DFT results

am-InGaZnO$_{4}$, Zn atom (bonded to 4 O; 3.67 Å from the defect) at an O vacancy (charge +2; the missing O was bonded to 2 In and 2 Zn; nearest metals Zn at 2.2 Å, In at 2.4 Å, In at 2.4 Å, Ga at 3.0 Å and Zn at 3.5 Å) / LAK on r2SCAN geometries (remark: such values missed their lab check; a learned potential made the glass; includes a lasting rearrangement of the glass; the sign means little, as η is near 1) / ⁶⁷Zn quadrupolar coupling constant C_Q: 9.3 MHz